First-principles data

crystal	space group	system	method	result
ScZr2P	Cmcm	(010) surface, 10.4 Å film	hybrid DFT (HSE06)	calculated VBM–CBM gap 0.00 eV
FePb2C6N6	P-3	2D sheet, 1 layer	rVV10	cleavage energy E_cl 0.74 J/m^2
VOF	P41212	(001)-oriented surface, 9.1 Å film	r²SCAN+D3(BJ)-ATM	surface energy 1.64 J/m^2
Pb4Hg4Se7S	P3m1	-	hybrid DFT (HSE06)	calculated density 7.747 g/cc; avg. NN distance r_NN 2.712 Å; a-axis lattice constant 8.634 Å; unit cell dimension c 7.359 Å; mean interatomic distance between sulfur and its 3 nearest neighbouring atoms 2.609 Å; mean interatomic distance between selenium and its 3 nearest neighbouring atoms 2.770 Å